Simulation summary

## GaMoTi$_2$ in No. 225
r2SCANh results
volume: 15 Å³ per atom

## weberite-type TaHo$_3$O$_7$
DFT (r2SCAN) results
volume: 13 Å³ per atom

## SnSc$_2$N in No. 194
DFT (r2SCAN) results
volume: 17 Å³ per atom

## BeYCsTe$_3$ in No. 63
DFT (r2SCAN) results
volume: 36 Å³ per atom

## half-Heusler LiGaSn in F-43m
DFT (r2SCAN) results
volume: 21 Å³ per atom

## NaSeO$_2$F in No. 9
DFT (r2SCAN) results
volume: 15 Å³ per atom

## AlLaPbS$_4$ in No. 4
DFT (r2SCAN) results
volume: 25 Å³ per atom

## NbZnCsTe$_4$ in No. 82
DFT (r2SCAN) results
volume: 39 Å³ per atom